harmonic transition-state theory on r²SCAN+rVV10//rev-vdW-DF2 run on the reaction CoCl2* → CoCl* + Cl* on Co/Si-terminated CoSi(100) precovered with 6.8 CH3 per nm², 1.17 nm² cell (remark: the same calculation in rev-vdW-DF2 missed its lab check on clean surfaces' barriers; the barrier may be too high, as the path starts above the reactants' lowest state; the energy of spin polarization is rev-vdW-DF2's; the layer rearranges into a higher form than its reference, and a lower one may exist; the slab's lower magnetic state isn't used) finished: log10 of the reactive sticking coefficient at 300 °C, neglecting site blocking by the layer = 0.0
harmonic transition-state theory on r²SCAN+rVV10//rev-vdW-DF2 run on Si₃H₈* → SiH₃SiH₂SiH₂* + H* on the Si-terminated NbSi₂(101̄2) surface with 7.8 CH₃/nm² preadsorbed, lateral cell area: 1.53 nm² (remark: the same calculation in rev-vdW-DF2 missed its lab check on clean surfaces' barriers; the surface itself rearranges; may include a further rebuilding of the surface; getting through the layer probably has a higher barrier) finished: log10 of the reactive sticking coefficient at 300 °C, neglecting site blocking by the layer = -2.0
harmonic transition-state theory on RPBE//rev-vdW-DF2 run on elementary step SiCl₄* → SiCl₃* + Cl* on the Si termination of tetragonal WSi₂(112) at 2.4 nm⁻² O precoverage, lateral cell area: 1.24 nm² (remark: the layer has a lower arrangement that the search missed; counts from the reactant's rearranged layer; the top may be too high, as its layer is in a higher form than the reactant's) finished: log10 of the reactive sticking coefficient at 300 °C, neglecting site blocking by the layer = -15.4
harmonic transition-state theory on rev-vdW-DF2 run on reaction Ni(acac)2* → Ni(CH3C(O)CC(CH3)O)(acac)* + H* on Al/Ni-terminated NiAl(110) precovered with 1.8 CH3CH(CH2)CH3 per nm², 1.64 nm² cell, acac: acetylacetonate (remark: this method missed its lab check on clean surfaces' barriers; any barrier to entering the layer is left out; may be too fast, as any rise to the separated fragments isn't counted) finished: log10 of the reactive sticking coefficient at 300 °C, neglecting site blocking by the layer = -5.6
harmonic transition-state theory on r²SCAN+rVV10//rev-vdW-DF2 run on Mo(CH₂CHCH₂)₄* → Mo(CH₂CHCH₂)₃* + CH₂CHCH₂* on Mo(110) precovered with 11.4 H atoms/nm², lateral cell area: 1.75 nm² (remark: the same calculation in rev-vdW-DF2 missed its lab check on clean surfaces' barriers; any barrier to entering the layer is left out; may be too fast, as any rise to the separated fragments isn't counted) finished: log10 of the reactive sticking coefficient at 300 °C, neglecting site blocking by the layer = 0.0
harmonic transition-state theory on rev-vdW-DF2 run on Ir(CH₂CHCH₂)₃* → Ir(CH₂CHCH₂)₂* + CH₂CHCH₂* on CO-precovered Ir(111) (5.6 CO/nm²), lateral cell area: 1.61 nm² (remark: this method missed its lab check on clean surfaces' barriers; the barrier may be too high, as the path starts above the reactants' lowest state; any barrier to entering the layer is left out; no saddle was found on the path; may be too fast, as any rise to the separated fragments isn't counted) finished: log10 of the reactive sticking coefficient at 300 °C, neglecting site blocking by the layer = -0.1
harmonic transition-state theory on optB88-vdW//rev-vdW-DF2 run on reaction Ru(PhEt)(chd)* → Ru(cyclo[CH2CHCHCHCHCH])(PhEt)* + H* on Ru(10-15) precovered with 5.9 O per nm², 1.69 nm² cell, PhEt: ethylbenzene, chd: 1,3-cyclohexadiene (remark: the same calculation in rev-vdW-DF2 missed its lab check on clean surfaces' barriers; the layer rearranges into a higher form than its reference, and a lower one may exist; the search may have missed a lower arrangement of the layer; may be too fast, as any rise to the separated fragments isn't counted) finished: log10 of the reactive sticking coefficient at 300 °C, neglecting site blocking by the layer = 0.0
harmonic transition-state theory on rev-vdW-DF2 run on reaction Pt(CH2CHCH2)2* → Pt(CH2CHCH2)(CH2CHCH)* + H* on Si-terminated PtSi(011) (axes b < a < c) precovered with 3.8 CH2CHCH2 per nm², lateral cell area: 1.58 nm² (remark: this method missed its lab check on clean surfaces' barriers; the layer rearranges into a higher form than its reference, and a lower one may exist; any barrier to entering the layer is left out; may be too fast, as any rise to the separated fragments isn't counted) finished: log10 of the reactive sticking coefficient at 300 °C, neglecting site blocking by the layer = 0.0